Calculations on the (0 1 0) CrTiO4 surface (Cmmm, #65) (film thickness 13.0 Å) with WC yield a density of states within about 0.2 eV of the Fermi energy of 0.293 states/eV per atom, a spin polarisation in the vicinity of the Fermi level of 100 % and a largest single-site spin moment (m_max) of 2.197 μB. With LDA, we obtain for Pd a density of states within about 0.2 eV of the Fermi energy of 2.134 states/eV per atom and a mean Fermi speed of 2.953 10⁵ m/s. Calculations on a sheet of InGaS2 with r2SCAN yield an a of 3.729 angstrom and a vertical distance between the top and bottom atoms of 4.892 angstrom. Calculations on ordered GaAs0.25P0.75 (P-43m, #215) with PBEsol yield an a of 5.493 angstrom. Calculations on the (1 1 0) CsCl-type RuHf surface (film thickness 11.3 Å) with vdW-DF-cx yield a surface energy σ of 2.82 J/m^2. Calculations on a Sb substitutional on Sn (site 2 of 2) in Sn2TiS3Se3 (P3m1, #156) (1-in-8 replacement) with LDA (remark: doubtful: it includes the strain energy of another functional's geometry) yield an energy of substitution of 0.85 eV. With HSE06@PBE, we obtain for the (11-20) TlBaSiH surface (P3m1, #156) (film thickness 9.0 Å) a calculated Eg (direct) of 1.054 eV. With LDA, we obtain for Hf2AsO2Cl (P2_1, #4) (remark: doubtful: it includes the strain energy of another functional's geometry) a formation energy from the elements of -2.52 eV/atom. Calculations on the (0001) surface of dhcp Co (P63/mmc) (4.0 Å film) with PBEsol yield a density of states within about 0.2 eV of the Fermi energy of 0.770 states/eV per atom, a spin polarisation in the vicinity of the Fermi level of -59.34 % and a largest single-site spin moment (m_max) of 1.757 μB. With PBE, we obtain for the (11-20) ZnBeSTe surface (R3m, #160) (film thickness 5.9 Å) a surface energy σ of 0.05 J/m^2. Calculations on monoclinic BiBaO3 (C2/m, #12) with LDA (remark: doubtful: the gap is so narrow that the bands may be crossed or inverted) yield a calculated bandgap energy of 0.04 eV. With PBEsol, we obtain for the (110) surface of CoAg2Cu (P4mm) (5.8 Å film) (remark: doubtful) a density of states within about 0.2 eV of the Fermi energy of 0.917 states/eV per atom. With PET-OMat-S (machine-learned potential), we obtain for the (0 0 1) MoTe2 surface (Pa-3, #205) (film thickness 6.8 Å) (remark: doubtful: the cells may differ in a second way, such as a distortion that only some of them made, so their differences needn't come from the stated change) a surface energy σ of -0.35 J/m^2. With HSE06, we obtain for a (001)-oriented slab of PbF2 (about 8 Å thick, with cadmium in place of the outermost lead) a calculated Eg (direct) of 5.629 eV. Calculations on a neutral S vacancy in tetragonal SiS2 (I-42d) (24-atom cell, S-rich) with PET-OMat-S (machine-learned potential) yield a defect formation enthalpy ΔHf of 2.22 eV. Calculations on the (0001) 4H-Ge surface (13.3 Å slab, dangling bonds saturated with H) with PBE yield an EA of 4.28 eV.